Relaxed structures from a DFT study of SF6 adsorbed on a free monolayer of WS2

They can include metastable forms and reference structures, such as a clean host or a free molecule. Learned potentials proposed many of the starting structures, and made any amorphous part.

A slab (F6S33W16), relaxed in r2SCAN+rVV10 with the first atom held:
55
Lattice="12.6823 0 0 -6.3411 10.9832 0 0 0 24" pbc="T T F"
S 1.585 0.915 5
S 4.756 0.914 5
S 7.927 0.915 5
S 11.097 0.915 5
S 0 3.66 5.002
S 3.17 3.659 5
S 6.343 3.659 5
S 9.512 3.66 5.002
S -1.585 6.405 5.002
S 1.585 6.405 5
S 4.756 6.405 4.998
S 7.928 6.405 5
S -3.17 9.151 5
S -0.001 9.15 5
S 3.171 9.151 4.998
S 6.342 9.151 4.998
W 0 1.829 6.564
W 3.171 1.829 6.562
W 6.342 1.829 6.562
W 9.512 1.829 6.563
W -1.585 4.575 6.564
W 1.586 4.575 6.563
W 4.756 4.574 6.561
W 7.927 4.575 6.563
W -3.17 7.321 6.563
W 0.001 7.321 6.563
W 3.171 7.321 6.561
W 6.342 7.321 6.561
W -4.755 10.067 6.561
W -1.585 10.066 6.562
W 1.585 10.067 6.561
W 4.756 10.066 6.561
S 1.586 0.913 8.125
S 4.756 0.914 8.125
S 7.926 0.913 8.125
S 11.097 0.912 8.126
S 0.001 3.659 8.126
S 3.172 3.66 8.125
S 6.341 3.66 8.125
S 9.511 3.659 8.126
S -1.585 6.406 8.126
S 1.587 6.406 8.126
S 4.756 6.404 8.121
S 7.925 6.406 8.126
S -3.171 9.152 8.125
S 0.001 9.152 8.125
S 3.17 9.152 8.121
S 6.343 9.152 8.121
F 3.665 7.582 11.093
F 5.893 7.604 11.105
F 4.761 9.522 11.09
S 4.768 8.241 12.006
F 4.775 6.96 12.919
F 3.644 8.877 12.903
F 5.87 8.898 12.916

A slab (F6S33W16), relaxed in r2SCAN+rVV10 with the first atom held:
55
Lattice="12.6823 0 0 -6.3411 10.9832 0 0 0 24" pbc="T T F"
S 1.585 0.915 5
S 4.756 0.915 4.999
S 7.927 0.915 4.999
S 11.097 0.915 4.999
S 0 3.66 5
S 3.17 3.66 5
S 6.342 3.66 4.999
S 9.512 3.66 5
S -1.585 6.405 5
S 1.585 6.406 5
S 4.756 6.405 4.998
S 7.927 6.405 4.999
S -3.171 9.151 4.999
S 0 9.151 4.998
S 3.171 9.151 4.998
S 6.342 9.152 4.998
W 0 1.83 6.562
W 3.171 1.83 6.562
W 6.341 1.829 6.562
W 9.512 1.829 6.562
W -1.585 4.575 6.563
W 1.586 4.575 6.562
W 4.756 4.575 6.561
W 7.927 4.575 6.562
W -3.17 7.321 6.562
W 0 7.321 6.562
W 3.171 7.321 6.561
W 6.342 7.321 6.561
W -4.756 10.067 6.562
W -1.586 10.067 6.56
W 1.585 10.067 6.56
W 4.756 10.067 6.559
S 1.585 0.914 8.124
S 4.756 0.914 8.124
S 7.926 0.913 8.124
S 11.097 0.913 8.124
S 0 3.66 8.125
S 3.171 3.661 8.124
S 6.341 3.66 8.124
S 9.512 3.66 8.125
S -1.585 6.406 8.125
S 1.586 6.406 8.124
S 4.757 6.405 8.122
S 7.926 6.406 8.124
S -3.171 9.152 8.124
S -0.001 9.153 8.122
S 3.172 9.153 8.119
S 6.34 9.151 8.124
F 3.407 7.337 10.965
F 1.486 8.468 10.975
F 3.376 9.476 11.582
S 2.614 8.177 12.037
F 1.85 6.877 12.488
F 3.739 7.886 13.096
F 1.821 9.015 13.107

A slab (F6S33W16), relaxed in r2SCAN+rVV10 with the first atom held:
55
Lattice="12.6823 0 0 -6.3411 10.9832 0 0 0 24" pbc="T T F"
S 1.585 0.915 5
S 4.756 0.916 4.998
S 7.928 0.914 4.999
S 11.097 0.915 5
S 0 3.66 5.001
S 3.17 3.66 5
S 6.341 3.661 4.999
S 9.512 3.66 5
S -1.584 6.405 4.998
S 1.586 6.406 5
S 4.755 6.406 5
S 7.926 6.405 4.998
S -3.171 9.152 4.996
S 0.001 9.152 4.998
S 3.17 9.152 5
S 6.341 9.152 4.998
W 0 1.83 6.563
W 3.171 1.83 6.562
W 6.342 1.83 6.56
W 9.512 1.83 6.562
W -1.585 4.576 6.562
W 1.585 4.575 6.563
W 4.756 4.575 6.562
W 7.927 4.576 6.562
W -3.17 7.321 6.558
W 0 7.322 6.562
W 3.171 7.321 6.562
W 6.341 7.321 6.561
W -4.756 10.067 6.561
W -1.585 10.068 6.559
W 1.585 10.067 6.562
W 4.756 10.067 6.561
S 1.586 0.914 8.125
S 4.758 0.915 8.121
S 7.926 0.915 8.124
S 11.097 0.914 8.125
S 0 3.66 8.125
S 3.171 3.66 8.125
S 6.342 3.66 8.124
S 9.512 3.661 8.124
S -1.586 6.407 8.124
S 1.585 6.407 8.125
S 4.757 6.406 8.124
S 7.927 6.408 8.123
S -3.169 9.15 8.117
S -0.001 9.153 8.124
S 3.171 9.152 8.124
S 6.341 9.152 8.123
F -4.768 9.744 10.994
F -2.85 10.879 10.986
F -2.86 8.711 11.5
S -3.612 9.986 12.038
F 1.976 0.278 12.571
F -4.374 9.095 13.086
F -2.458 10.229 13.079
